Computed values

Ag3Au3Sn2 (No. 38)
functional: PBE
electronic DOS in a window of about ±0.4 eV centered on the Fermi energy: 0.310 states/eV per atom

N3VW2 (No. 187), neutral vacancy on the nitrogen sublattice (next to 6 W), 24-atom cell
functional: r²SCAN
electronic DOS in a window of about ±0.4 eV centered on the Fermi energy: 0.344 states/eV per atom

NbSe3TeW (No. 156), neutral vacancy on the tungsten sublattice, 24-atom cell
functional: r²SCAN+D3(BJ)-ATM
remark: doubtful
electronic DOS in a window of about ±0.4 eV centered on the Fermi energy: 0.785 states/eV per atom

cubic double perovskite Ba2CaO6Os
functional: PBEsol
electronic DOS in a window of about ±0.4 eV centered on the Fermi energy: 0.441 states/eV per atom
spin polarization near E_F: 41.12 %
largest atomic spin magnetic moment: 0.925 μ_B

CGeSi2 (No. 156), arsenic-for-germanium substitution (site 2 of 3), 1 in 9
functional: LDA
electronic DOS in a window of about ±0.4 eV centered on the Fermi energy: 0.207 states/eV per atom

NbS3SeSn (No. 6)
functional: LDA
electronic DOS in a window of about ±0.4 eV centered on the Fermi energy: 0.374 states/eV per atom

LuCu5 (I-4m2), neutral Cu vacancy (16-fold site), under -2% of biaxial strain in the (001) plane, 24-atom cell
functional: BLYP
electronic DOS in a window of about ±0.4 eV centered on the Fermi energy: 0.449 states/eV per atom

O4PbPt2 (No. 2), nitrogen-for-oxygen substitution (site 4 of 4), 6.25% N
functional: LDA
electronic DOS in a window of about ±0.4 eV centered on the Fermi energy: 0.336 states/eV per atom

AlB2-type HfB2 (P6/mmm), neutral B vacancy, 24-atom cell
functional: PBE
electronic DOS in a window of about ±0.4 eV centered on the Fermi energy: 0.237 states/eV per atom

MoNb2S8W (No. 25)
functional: r²SCAN+rVV10
remark: doubtful
electronic DOS in a window of about ±0.4 eV centered on the Fermi energy: 0.416 states/eV per atom

Ge5S7Se3 (No. 156), antimony-for-selenium substitution (site 2 of 3), 1 in 12
functional: LDA
electronic DOS in a window of about ±0.4 eV centered on the Fermi energy: 0.163 states/eV per atom

BaZn2P2 (I4/mmm), As substituting for P, 1 in 10
functional: r²SCAN
remark: doubtful: the average over energy may be far from the value at the Fermi level itself, and can even change the other way
electronic DOS in a window of about ±0.4 eV centered on the Fermi energy: 0.043 states/eV per atom

AlBP2 (No. 12)
functional: r²SCAN
electronic DOS in a window of about ±0.4 eV centered on the Fermi energy: 0.061 states/eV per atom

AlCuTi2 (No. 65), neutral vacancy on the copper sublattice, 32-atom cell
functional: revTPSS
electronic DOS in a window of about ±0.4 eV centered on the Fermi energy: 1.002 states/eV per atom

S2Se2VW (No. 156), phosphorus-for-sulfur substitution (next to 3 V), 25% P
functional: LDA (VWN)
electronic DOS in a window of about ±0.4 eV centered on the Fermi energy: 0.408 states/eV per atom

Co3Ni2Si10 (No. 12), aluminum-for-silicon substitution (next to 2 Co and 2 Ni), 5% Al
functional: r²SCAN+rVV10
electronic DOS in a window of about ±0.4 eV centered on the Fermi energy: 0.235 states/eV per atom

ZrSiO (P4/nmm), neutral Zr vacancy, 24-atom cell
functional: PBE
electronic DOS in a window of about ±0.4 eV centered on the Fermi energy: 0.173 states/eV per atom

Al4NiPt3 (No. 146), neutral vacancy on the nickel sublattice, under -0.5% of biaxial strain in the (0001) plane ({111} on the underlying cubic axes), 32-atom cell
functional: r²SCAN
remark: doubtful
electronic DOS in a window of about ±0.4 eV centered on the Fermi energy: 0.191 states/eV per atom

C2Ge3 (No. 8)
functional: SCAN
electronic DOS in a window of about ±0.4 eV centered on the Fermi energy: 0.193 states/eV per atom

S6TaTe2W3 (No. 156), antimony-for-tellurium substitution (next to 3 W), 12.5% Sb
functional: vdW-DF
remark: doubtful
electronic DOS in a window of about ±0.4 eV centered on the Fermi energy: 0.338 states/eV per atom

Ag2Cu3NiSn2 (No. 38), bismuth-for-tin substitution (site 1 of 2), 12.5% Bi
functional: PBEsol
electronic DOS in a window of about ±0.4 eV centered on the Fermi energy: 0.372 states/eV per atom

Fe2MnNi6Pd3 (No. 6)
functional: r²SCAN
electronic DOS in a window of about ±0.4 eV centered on the Fermi energy: 0.526 states/eV per atom
spin polarization near E_F: -48.22 %
largest atomic spin magnetic moment: 3.783 μ_B

Co2Si3Ti3 (No. 63)
functional: PBE
electronic DOS in a window of about ±0.4 eV centered on the Fermi energy: 0.809 states/eV per atom

copper thiochromite (No. 141), neutral vacancy on the copper sublattice, 28-atom cell
functional: PBEsol
electronic DOS in a window of about ±0.4 eV centered on the Fermi energy: 0.451 states/eV per atom
spin polarization near E_F: 78.79 %
total magnetization of the cell: 19.19 μ_B
largest atomic spin magnetic moment: 2.695 μ_B